Calculated properties

crystal; symmetry; case; method; AMSET input static dielectric constant ε0; effective PO phonon energy ħω_PO [meV]
ZnBeTe2; P-4m2; -; phonons at Γ and the response to a field (r²SCAN); 9.4; 32
SiTeS; Pbcm; temperature: 600, bands: hse06, carriers: electrons, doping: 19; phonons at Γ and the response to a field (r²SCAN); 6.1; 51
NaP2; C2/m; -; phonons at Γ and the response to a field (r²SCAN); 11.5; 22
Ba3TaAs3O; Pnma; -; phonons at Γ and the response to a field (r²SCAN+rVV10); 13.3; 20
K2WO4 (potassium wolframate); C2/m; -; phonons at Γ and the response to a field (r²SCAN+U); 7.2; 27
ZnIn2SnP4; I-42m; -; phonons at Γ and the response to a field (r²SCAN+rVV10); 12.6; 41
SnSe; Pnma; -; phonons at Γ and the response to a field (r²SCAN+rVV10); 30.5; 22
LaPaS4; R-3m; -; phonons at Γ and the response to a field (r²SCAN); 20.0; 36
CuTaS3; Pnma; -; phonons at Γ and the response to a field (r²SCAN+rVV10); 19.9; 32
Ag2GaBO4; I-4; -; phonons at Γ and the response to a field (r²SCAN); 11.1; 48
hexagonal antiperovskite Ba3SbN; P63/mmc; -; phonons at Γ and the response to a field (r²SCAN+rVV10); 32.5; 24
Zn2SnSiAs4; I-4; -; phonons at Γ and the response to a field (r²SCAN); 14.1; 30
InGaSnO5; P2/m; -; phonons at Γ and the response to a field (r²SCAN); 9.8; 63
Hf3GeO8; I-42m; -; phonons at Γ and the response to a field (r²SCAN); 22.2; 65
ordered Hg0.25Zn0.75Se; Pmn21; -; phonons at Γ and the response to a field (r²SCAN+rVV10); 11.3; 22
LaSb3S6; P21/m; -; phonons at Γ and the response to a field (r²SCAN+rVV10); 43.7; 23
PbSnS2; Pmc21; -; phonons at Γ and the response to a field (r²SCAN+rVV10); 33.9; 27
perovskite LaZrO2N; -; -; phonons at Γ and the response to a field (r²SCAN); 68.5; 68
Ga2GeS; I-42d; -; phonons at Γ and the response to a field (r²SCAN+rVV10); 15.0; 37
Zn2Si2SbAs3; C2; -; phonons at Γ and the response to a field (r²SCAN); 13.5; 32
K2AgSb; Cmcm; -; phonons at Γ and the response to a field (r²SCAN); 10.7; 15
RbInTe2; I4/mcm; temperature: 900, carriers: electrons, doping: 19; phonons at Γ and the response to a field (r²SCAN+rVV10); 9.4; 18
Ag2In2TeS3; C2; -; phonons at Γ and the response to a field (r²SCAN); 10.6; 29
zincospiroffite (Zn2Te3O8); -; -; phonons at Γ and the response to a field (r²SCAN); 17.0; 52